| crystal | space group | system | functional | remark | result |
|---|---|---|---|---|---|
| (11$\bar{1}$)-oriented C$_8$H$_{10}$K$_2$N$_2$Zn surface | C2/c, no. 15 | top layer H, then a half layer of H, H and C, from the bulk band edges | r2SCAN+rVV10 | - | electron affinity 0.33 eV |
| wurtzite GaN | P63mc | Al on Ga's site next to Be on Ga's site | r²SCAN | - | lowest energy found relative to the nearest pair (charge -1, 4.5 Å apart) -0.03 eV |
| (01$\bar{1}$)-oriented Ba$_3$Te$_4$O$_{11}$ surface | P$\bar{1}$, no. 2 | top layer O, then O, a half layer of O, Te and Te | r²SCAN | - | surface energy 0.33 J/m2 |
| GeAsS | Pnna, no. 52 | - | HSE | - | calculated layer band gap 3.13 eV |
| PdSe2O5 | C2/c | interstitial Cu | r2SCAN+rVV10 with HSE06 band edges | further charges may be stable | zero phonon line (hole capture at charge 0) 2.01 eV; relaxation energy (hole capture at charge 0) 0.57 eV; mean phonon energy (hole capture at charge 0) 60 meV; lower bound on the Huang Rhys factor (hole capture at charge 0) 9.5; classical barrier to nonradiative capture (hole capture at charge 0) 0.92 eV; emission peak if radiative (hole capture at charge 0) 1.44 eV |
| monoclinic HfO2 | P21/c | Si on Hf's site next to interstitial N | HSE | N_i can rearrange into a lower defect | binding energy (positive if they attract) (Si_Hf(+1) + N_i(+3) + h⁺ → Si_Hf–N_i(+5)) 2.68 eV; binding energy (positive if they attract) (Si_Hf(0) + N_i(+3) → Si_Hf–N_i(+3)) 2.65 eV; binding energy (positive if they attract) (Si_Hf(0) + N_i(+2) → Si_Hf–N_i(+2)) 2.01 eV; binding energy (positive if they attract) (Si_Hf(0) + N_i(+1) → Si_Hf–N_i(+1)) 1.65 eV; binding energy (positive if they attract) (Si_Hf(0) + N_i(-1) → Si_Hf–N_i(-1)) 1.45 eV |
| (111)-oriented NaCuF$_3$ surface | P2$_1$/c, no. 14 | top layer 2 F, then F | r²SCAN | - | tensile surface stress averaged over directions 0.8 N/m |
| ZnTe | F-43m | Cl migration by the interstitial mechanism, zinc-blende, charge -1 | HSE | - | migration barrier (in all three dimensions) 1.03 eV |
| (010)-oriented Tm$_2$Pt surface | Pnma, no. 62 | top layer Tm$_2$Pt, then Tm$_2$Pt | r²SCAN | - | outer atoms move out from slab middle (Pt) -0.45 Å |
| RhPSe | P2$_1$3, no. 198 | Br$_{Se}$ center | DD-RSH-CAM | further charges may be stable | transition level above valence band (+1/0) 1.64 eV; transition level below conduction band (+1/0) 0.02 eV |
| α-AgGaO$_2$ | - | V$_{Ag}$ center | r2SCAN with HSE06 band edges | - | transition level above valence band (0/-1) 0.09 eV; transition level below conduction band (0/-1) 1.93 eV |
| ordered Zr$_{0.5}$Ti$_{0.5}$O$_2$ | P2/c, no. 13 | O$_{i}$ center | r2SCAN with HSE06 band edges | further charges may be stable | zero phonon line (hole capture at charge -1) 2.68 eV; relaxation energy (hole capture at charge -1) 2.13 eV |
| Hg$_2$CdS$_3$ | Cc, no. 9 | - | r2SCAN+rVV10 | - | nearest neighbours (Cd–S) 2.53 Å; nearest neighbours (Hg–S) 2.55 Å |
| (001)-oriented YScN$_2$ surface | P4/mmm, no. 123 | top layer ScN, then YN, from the bulk band edges | r²SCAN | - | electron affinity 3.91 eV |
| Ca3AlN3 | P21/c | Mg on Al's site | r2SCAN with HSE06 band edges | - | unpaired electrons (charge +2) 1; unpaired electrons (charge +1) 0.00; unpaired electrons (charge 0) 1; unpaired electrons (charge -1) 0.00 |
| cubic La$_2$O$_3$ | Ia$\bar{3}$, no. 206 | V$_{O}$ center | r2SCAN with HSE06 band edges | - | unpaired electrons (charge +2) 0.00; unpaired electrons (charge +1) 1; unpaired electrons (charge 0) 0.00; unpaired electrons (charge -1) 1 |
| Zn$_2$TiO$_4$ | P4$_3$22, no. 95 | Zn hopping between interstitial positions, ion charge: 2, path: the easiest | HSE06 on a learned potential's paths | - | migration barrier 0.23 eV |
| KAsF6 | R-3 | (11-20) surface, ending in F over F and F | r²SCAN | - | outer atoms move out from slab middle (F) 0.03 Å |
| Bi3PS3 | P21/m | (10-1) surface, ending in S over S and Bi | r2SCAN+rVV10 | - | empty surface states below conduction bottom 0.16 eV; tensile surface stress averaged over directions 0.4 N/m |
| Co2AlSi2 | P-3m1 | (0001) surface, ending in Si over Co | r²SCAN | - | tensile surface stress averaged over directions 2.2 N/m |
| AgAlO2 | Pna21 | Ti on Al's site | r2SCAN with HSE06 band edges | - | transition level above valence band (+1/0) 2.32 eV; transition level below conduction band (+1/0) 0.07 eV |
| SrZnAsF | P4/nmm | - | r²SCAN | - | formation energy -2.12 eV/atom |
| ordered MgSn$_{0.5}$Si$_{0.5}$As$_2$ | I$\bar{4}$, no. 82 | H$_{i}$ center, in the growth that favours it most | r2SCAN+rVV10 with HSE06 band edges | further charges may be stable | formation energy with Fermi level at valence band top (charge +1) 0.70 eV; formation energy with Fermi level at valence band top (charge -1) 2.89 eV |
| ordered CdTe$_{0.25}$Se$_{0.25}$S$_{0.5}$ | I$\bar{4}$2m, no. 121 | V$_{Cd}$ center | r2SCAN+rVV10 with HSE06 band edges | - | zero phonon line (hole capture at charge -2) 0.92 eV; relaxation energy (hole capture at charge -2) 0.22 eV; mean phonon energy (hole capture at charge -2) 8 meV; lower bound on the Huang Rhys factor (hole capture at charge -2) 28.7; classical barrier to nonradiative capture (hole capture at charge -2) 0.55 eV; emission peak if radiative (hole capture at charge -2) 0.70 eV |